Simulation summary

| crystal | system | functional | remark | result |
|---|---|---|---|---|
| Dy-doped wurtzite AlN with Dy on 33.3% of cation sites | zero stress, one Al$_{32}$Dy$_{16}$N$_{48}$ special quasirandom structure (SQS) | r2SCAN+rVV10 | - | mean Born effective charge of Al, ⊥ c 2.63 e; mean transverse (Born) effective charge Z*$_T$ of Al for displacement and polarization along c 2.74 e; mean Born effective charge of Dy, ⊥ c 3.11 e; mean transverse (Born) effective charge Z*$_T$ of Dy for displacement and polarization along c 3.31 e; mean Born effective charge of N, ⊥ c -2.79 e; mean transverse (Born) effective charge Z*$_T$ of N for displacement and polarization along c -2.93 e |
| InGaZnO$_4$ (amorphous, 6.9 surface OH per nm²) | Cl atom (bonded to Zr; accepting an H bond from O; Cl-Zr 2.59 Å; one of 3 alike) of intact adsorbed ZrCl4, coverage 0.86 × 10¹⁴ cm⁻² | HSE06 ΔSCF on r2SCAN+rVV10 geometries | its lab check passed, but had no case like this; one small patch, and a learned potential made the glass; the surface is metastable, as it has a lower form; a bond of the surface opens | Cl 2p3/2 BE (vs. E$_{vac}$ of the adsorbate-free surface, one-point calibration to experiment) 202.67 eV |